{"compound": "GaAlO3 (gallium aluminum oxide)", "space_group": "R-3, rhombohedral", "method": "PET-MAD-S 1.6+D3(BJ) (machine-learned potential)", "volume per atom [A^3/atom]": 9.0}
{"compound": "Y4AlN5", "space_group": "C2/m", "system": "on the lattice of Sc4AlN5", "method": "PBE", "average nearest-neighbor distance ⟨dNN⟩ [Å]": 2.165, "mean bond length between the Y site and its 6 nearest neighbours [Å]": 2.258}
{"compound": "EuPbTe2", "space_group": "R-3m", "method": "SevenNet-0 (machine-learned potential)", "VRH shear modulus G [GPa]": 19.82, "VRH-averaged elastic modulus E [GPa]": 49.48, "elastic constant C11 [GPa]": 58.51, "elastic constant C12 [GPa]": 16.31, "elastic constant C13 [GPa]": 23.66, "elastic constant C33 [GPa]": 50.66}
{"compound": "ordered Al0.25Ga0.75N", "space_group": "P3m1, trigonal", "method": "PET-OMat-S (machine-learned potential)", "ΔEf [eV/atom]": -0.75}
{"compound": "magnesite (MgCO3)", "space_group": "R-3c", "method": "HSE06", "calculated minimum direct band gap [eV]": 7.636}
{"compound": "WMoS2Se2", "space_group": "Cm", "method": "PBE+D3(BJ)", "remark": "doubtful", "average electron effective mass [mₑ]": 0.59}
{"compound": "ordered Mg0.5Cd0.5S", "space_group": "R3m, rhombohedral", "method": "PBEsol", "average electron effective mass [mₑ]": 0.19}
{"compound": "NbP (niobium phosphide)", "space_group": "Fm-3m, cubic", "method": "PBEsol", "ΔEf [eV/atom]": -0.69}